Computed values

rock-salt HfN (Fm-3m)
functional: DFT-PBE
density of states within about 0.2 eV of the Fermi level: 0.314 states/eV per atom
mean Fermi velocity: 10.65 10⁵ m/s

Al2NAs (Pmn21), +1% uniaxial strain along [100]
functional: DFT (LDA)
density of states within about 0.2 eV of the Fermi level: 0.076 states/eV per atom
energy relative to the unstrained cell: 0.601 meV/atom
uniaxial stress, positive in tension: 1.263 GPa

platinum
functional: DFT-PBEsol
density of states within about 0.2 eV of the Fermi level: 1.790 states/eV per atom
mean Fermi velocity: 4.367 10⁵ m/s
shear modulus (Hill average): 66.02 GPa
Young's modulus (Hill average): 184.1 GPa
elastic constant C11: 358.3 GPa
elastic constant C12: 255.7 GPa
lab value: shear modulus 61 GPa (polycrystal, 291 K, pure, cast), Young's modulus 168 GPa (293 K), C11 346 GPa (single crystal), C12 251 GPa (fcc)

MnP-type WP (Pnma), at 6 GPa
functional: r2SCAN+SOC
density of states within about 0.2 eV of the Fermi level: 0.368 states/eV per atom

tungsten
functional: DFT-PBE
density of states within about 0.2 eV of the Fermi level: 0.447 states/eV per atom
mean Fermi velocity: 7.889 10⁵ m/s
shear modulus (Hill average): 157.1 GPa
Young's modulus (Hill average): 403.2 GPa
elastic constant C11: 526.9 GPa
elastic constant C12: 202.2 GPa
lab value: shear modulus 152 GPa (bcc), Young's modulus 405 GPa (wire), C11 501 GPa (bcc, single crystal, 298 K), C12 198 GPa (bcc, single crystal, 298 K)

TiMoN2 (P63/mmc)
functional: DFT (LDA)
density of states within about 0.2 eV of the Fermi level: 0.405 states/eV per atom

trigonal ZrReSe₃Te (P3m1, trigonal), P = 6 GPa
functional: vdW-DF
density of states within about 0.2 eV of the Fermi level: 0.688 states/eV per atom

orthorhombic AlBNSb (Pmm2, orthorhombic)
functional: DFT-PBE
density of states within about 0.2 eV of the Fermi level: 0.256 states/eV per atom
mean Fermi velocity: 7.066 10⁵ m/s

hexagonal Mg₂PbSi (P6₃/mmc, hexagonal)
functional: DFT-PBE
density of states within about 0.2 eV of the Fermi level: 0.516 states/eV per atom

hexagonal Y₂CrMnO₆ (P-6m2, hexagonal)
functional: DFT-PBEsol
density of states within about 0.2 eV of the Fermi level: 0.251 states/eV per atom
spin polarisation near the Fermi level: 99.65 %
largest spin moment on one atom: 3.545 μB

cubic cadmium oxide (Fm-3m, cubic), P = 6 GPa
functional: WC
remark: doubtful
density of states within about 0.2 eV of the Fermi level: 0.038 states/eV per atom

orthorhombic divanadium hydride (C222, orthorhombic), biaxial ε∥ = -2.4%, (100) plane
functional: LAK
density of states within about 0.2 eV of the Fermi level: 0.594 states/eV per atom
mean Fermi velocity: 3.443 10⁵ m/s

Ge2SbGaTe5 (P3m1), +0.75% biaxial strain in the (0001) plane
functional: rev-vdW-DF2
density of states within about 0.2 eV of the Fermi level: 0.281 states/eV per atom

rhombohedral RuCoSi₄ (R-3m, rhombohedral), P = 7.5 GPa
functional: DFT-r2SCAN
density of states within about 0.2 eV of the Fermi level: 0.321 states/eV per atom

rhombohedral Nb₃Mo₃CoAg (R3, rhombohedral), biaxial ε∥ = -0.75%, (0001) plane
functional: DFT-PBE
density of states within about 0.2 eV of the Fermi level: 1.135 states/eV per atom
spin polarisation near the Fermi level: 10.27 %
largest spin moment on one atom: 0.959 μB
energy relative to the unstrained cell: 1.526 meV/atom
mean in-plane stress, positive in tension: -1.848 GPa

MnFeCo3Ni3 (R-3m), +1.6% biaxial strain in the (0001) plane, other dimensions held
functional: DFT-PBE
density of states within about 0.2 eV of the Fermi level: 1.143 states/eV per atom
spin polarisation near the Fermi level: -21.87 %
largest spin moment on one atom: 2.794 μB